Calculated properties

Sc2HfNbGe2 [P-4m2, No. 115] (on the lattice of Sc2TiNbGe2) was studied in DFT-HSE06 (remark: without LO-TO splitting), where its maximum zone-center phonon frequency (no LO-TO splitting) equals 276 cm^-1.
Mo2Ru3Al [Cmmm, No. 65] (on the lattice of Nb2Ru3Al) was studied in DFT-HSE06, where its calculated energy band gap equals 0.00 eV.
Pb2CaMoO6 [C2/m, No. 12] was studied in revTPSS, where its electron effective mass equals 0.77 mₑ.
PtIr2Cu3 [P-6m2, No. 187] (+1.5% biaxial strain in the (0001) plane) was studied in DFT-HSE06 (remark: without LO-TO splitting), where its maximum zone-center phonon frequency (no LO-TO splitting) equals 227 cm^-1.
ZrSnSeTe3 [P3m1, No. 156] was studied in r2SCAN+rVV10, where its average DOS within approximately ±0.2 eV of the Fermi level equals 0.486 states/eV per atom.
Ni4TeS3 [Pm] was studied in optB88-vdW, where its average DOS within approximately ±0.2 eV of the Fermi level equals 0.732 states/eV per atom.
Mg4ZnTe5 [I-4m2] was studied in DFT-PBEsol, where its c13 equals 33.25 GPa, its c33 equals 50.94 GPa, its c44 equals 17.67 GPa, its polycrystalline Poisson's ratio ν (Hill average) equals 0.346, its vL (polycrystal) equals 3.704 km s⁻¹ and its isotropic aggregate VS equals 1.796 km s⁻¹.
NiRh2Ga3 [P4/mmm] was studied in DFT-HSE06 (remark: without LO-TO splitting), where its maximum zone-center phonon frequency (no LO-TO splitting) equals 253 cm^-1.